Formula	Space group	System	Method	D(E) averaged from about 0.4 eV below to about 0.4 eV above E$_F$ [states/eV per atom]
Ba6Mg7	R-3m	In substituting for Mg (3-fold site), 1 in 14	GGA-PBEsol	1.036
Ti$_3$ScMg$_2$S$_8$	R-3m, rhombohedral	neutral V$_{\mathrm{Ti}}$, 28-site supercell	HSE	0.196